Calculated properties

r2SCAN, intrinsic part, bands filled at 300 K run on Hf-Ru compound Hf5Ru3 (P4/mmm, tetragonal) finished: r2SCAN SHC = 132 ħ/e S/cm, r2SCAN spin Hall conductivity with spin polarization parallel to the spin current = 77 ħ/e S/cm
r2SCAN, intrinsic part, bands filled at 300 K run on Y3CBi (Pm-3m, cubic) finished: r2SCAN SHC = -110 ħ/e S/cm, r2SCAN spin Hall conductivity with spin polarization parallel to the spin current = 0 ħ/e S/cm
r2SCAN, intrinsic part, bands filled at 300 K run on W-Ru compound WRu2 (I41/amd, tetragonal) finished: r2SCAN SHC = 48 ħ/e S/cm
r2SCAN, intrinsic part, bands filled at 300 K run on YZr3N4 (yttrium zirconium nitride) (R-3m, rhombohedral) finished: r2SCAN SHC = -17 ħ/e S/cm, r2SCAN spin Hall conductivity with spin polarization parallel to the spin current = 24 ħ/e S/cm
r2SCAN, intrinsic part, bands filled at 300 K run on Hf-Mo-Pd compound Hf2MoPd (Fm-3m, cubic) finished: r2SCAN SHC = 208 ħ/e S/cm, r2SCAN spin Hall conductivity with spin polarization parallel to the spin current = 0 ħ/e S/cm
r2SCAN, intrinsic part, bands filled at 300 K run on ScTe5 (scandium telluride) (Cmcm, orthorhombic) finished: r2SCAN SHC = 59 ħ/e S/cm
r2SCAN, intrinsic part, bands filled at 300 K run on Mg-Cd compound Mg3Cd (P63/mmc, hexagonal) finished: r2SCAN SHC = -85 ħ/e S/cm
r2SCAN, intrinsic part, bands filled at 300 K run on Li-Mg-Au compound Li4MgAu (P3m1, trigonal) finished: r2SCAN SHC = 476 ħ/e S/cm, r2SCAN spin Hall conductivity with spin polarization parallel to the spin current = 155 ħ/e S/cm
r2SCAN, intrinsic part, bands filled at 300 K run on Ba-Rh-Sn compound Ba2Rh2Sn (Immm, orthorhombic) finished: r2SCAN SHC = 236 ħ/e S/cm, r2SCAN spin Hall conductivity with spin polarization parallel to the spin current = 50 ħ/e S/cm
r2SCAN, intrinsic part, bands filled at 300 K run on Sc5Sb4S (I4/m, tetragonal) finished: r2SCAN SHC = -43 ħ/e S/cm, r2SCAN spin Hall conductivity with spin polarization parallel to the spin current = 7 ħ/e S/cm
r2SCAN, intrinsic part, bands filled at 300 K run on Hf2MoAl3 (P63/mmc) finished: r2SCAN SHC = -167 ħ/e S/cm, r2SCAN spin Hall conductivity with spin polarization parallel to the spin current = 55 ħ/e S/cm